Simulation summary

crystal & case & theory & remark & hole Drude effective mass [m_0] & ω$_{p}$ (unscreened) [eV] \\
\hline
2H-MoS$_{2}$:Ta (P63/mmc, 12.5% Mo-site substitution, [Ta] = 2.3×10²¹ cm⁻³) & bulk layered material, ordered neutral dopants, lattice constants fixed at pristine r2SCAN+rVV10 values, SOC neglected & LAK on r2SCAN+rVV10 geometries & the same calculation in HSE06 missed its lab check; the band is ill-defined at some k-points & 0.927 & 1.85 \\
F-43m SiGe containing 3.7×10²⁰ cm⁻³ of In_Si defects (1.56% of Si sites) & ordered alloy, neutral dopants in a periodic supercell, undoped r2SCAN lattice parameters, without SOC & TASK on r2SCAN geometries & the same calculation in HSE06 missed its lab check & 0.293 & 1.31 \\